First-principles data

Ga2AlN3 in Cm, +4.5% biaxial strain in the (100) plane; DFT (PBEsol); harmonic mean of the directional hole effective masses 0.451 m0; energy relative to the unstrained structure 47.20 meV per atom; avg. in-plane stress (+ = tension) 14.59 GPa
BaAl2HfO6 in P4/mmm; DFT (PBE); harmonic mean of the directional hole effective masses 2.052 m0
3R-molybdenum diselenide in R3m, +0.75% biaxial strain in the (0001) plane; LDA (VWN); harmonic mean of the directional hole effective masses 0.829 m0 [measured: MoSe2 (phase not stated): hole mass = 0.75 m_e (monolayer, spin-resolved, heavier of two spin-split valence bands)]
HfZr2GeO8 in P-4m2; GLLB-SC (remark: doubtful); harmonic mean of the directional hole effective masses 1.650 m0
KYSn2O6 in P4/mmm; DFT (r2SCAN); harmonic mean of the directional hole effective masses 1.617 m0
SrPbHf2O6 in P4/mmm; DFT (PBEsol) (remark: doubtful); harmonic mean of the directional hole effective masses 1.537 m0
Y2HfTiO7 in Cm, -3% biaxial strain in the (010) plane, other dimensions held; LDA+U; harmonic mean of the directional hole effective masses 1.436 m0
AlB3N4 in Imm2, at 1.5 GPa; PBE+D4 (remark: doubtful); harmonic mean of the directional hole effective masses 1.132 m0
HfZr2TiO8 in P-42m, +0.75% biaxial strain in the (001) plane; DFT (PBE) (remark: doubtful); harmonic mean of the directional hole effective masses 2.411 m0
calcium carbonate in Pnma, +0.8% biaxial strain in the (001) plane; DFT-LDA (remark: doubtful); harmonic mean of the directional hole effective masses 2.593 m0
Zr3SiO8 in P-43m, +3.6% uniaxial strain along [110]; DFT (r2SCAN) (remark: doubtful); harmonic mean of the directional hole effective masses 2.827 m0
CsAlSeTe in Fmmm, -1.5% uniaxial strain along [010]; optB88-vdW; harmonic mean of the directional hole effective masses 0.560 m0; energy relative to the unstrained structure 0.602 meV per atom; σ_uniaxial (tensile > 0) -0.383 GPa
SnPtS4 in P2/m; rev-vdW-DF2; harmonic mean of the directional hole effective masses 0.461 m0
AuBr in P42/ncm; r2SCAN+D3(BJ); harmonic mean of the directional hole effective masses 0.696 m0
Sr2CaTi3O9 in Cmmm; DFT-LDA; harmonic mean of the directional hole effective masses 1.093 m0
WSeS, sheet, +0.75% uniaxial strain along a shortest lattice vector; LAK; harmonic mean of the directional hole effective masses 0.416 m0